First-principles data

Within r²SCAN, the orthorhombic TiIn₂O₅ (100) surface [Pnma, orthorhombic] (outermost layer O, subsurface In, O, O and InTi) is found to have a surface energy of 1.11 J m-2.
the tetragonal Al₄Cr₃ (103) surface [I4/mmm, tetragonal] (outermost layer Al, subsurface Cr) was studied in r²SCAN, where its electron work function equals 4.25 eV.
Within r²SCAN, C on Si's site next to Cl on C's site in 4H-SiC [P63mc] (remark: C_Si–Cl_C(-1) can rearrange into a lower defect; C_Si–Cl_C can rearrange into a lower defect) is found to have a pairing energy for C_Si× + Cl_C′ → (C_Si–Cl_C)′ (energy released on pairing) of 2.41 eV.
the orthorhombic MoMg₃N₄ (110) surface [Pmn2₁, orthorhombic] (outermost layer Mg, subsurface N and Mg, from the bulk band edges) was studied in r²SCAN, where its ionization energy equals 4.85 eV.
Cl on S's site next to O on S's site in 2H-MoS2 [P63/mmc] was studied in HSE06, where its pairing energy for Fermi level at the valence band maximum (energy released on pairing) equals 0.09 eV, its pairing energy for Fermi level in the middle of the gap (energy released on pairing) equals 0.09 eV, its pairing energy for Fermi level at the conduction band minimum (energy released on pairing) equals 0.17 eV and its pairing energy for neutral pair from neutral constituents (energy released on pairing) equals 0.17 eV.
Migration of the Hf_Al–V_Al pair in Al₂O₃ (corundum, charge state -2) was studied in RPA+ on HSE06's orbitals (remark: this method missed its lab check), where its migration barrier in the (0 0 1) plane equals 2.60 eV.
the cubic ZrSrO₃ (210) surface (outermost layer SrO, subsurface ZrO₂, from the bulk band edges) was studied in HSE06, where its ionization energy equals 4.90 eV.
Antisite lanthanum on the magnesium sublattice (LaMg) in rhombohedral Bi₃Mg₃La [R-3, rhombohedral] (in the growth that favours it most) was studied in r2SCAN+rVV10 with HSE06 band edges, where its defect formation enthalpy with the Fermi energy at midgap equals 1.84 eV.
Within r2SCAN+rVV10 with HSE06 band edges, antimony-site aluminum (AlSb) in stibnite Sb₂S₃ [Pnma, orthorhombic] (site 4c at 0.35 0.25 0.96, in the growth that favours it most) (remark: further charges may be stable) is found to have a defect formation enthalpy with the Fermi energy at midgap of 0.68 eV.
Within HSE06, lanthanum diffusing interstitially in HfO₂ (polar orthorhombic, charge state +3) (remark: In r2SCAN a form with the displaced host atom further from the guest, or the host further rearranged, lies up to 0.3 eV below the lowest compact form; The r2SCAN search in 96 sites also met a path whose top is at only about 2.9 eV; r2SCAN's value in the smaller cell, where this and the later corrections are taken, differs from the larger cell's by 0.22 eV; this method missed its lab check) is found to have a migration energy along the [0 0 1] direction of 3.33 eV.
Within r²SCAN, the monoclinic Ga₂ZnMg₈ (010) surface [C2/m, monoclinic] (outermost layer Ga2ZnMg8, subsurface Ga2ZnMg8) is found to have a surface energy of 0.78 J m-2.
The (010) surface of C5H10N7NaO2 [P-1] (ending in H (out of CH) over CN, H, half a plane of N, C, CH, H, N, H, C, C (out of CH) and H, from the bulk band edges) was studied in HSE06, where its ionization energy equals 7.19 eV.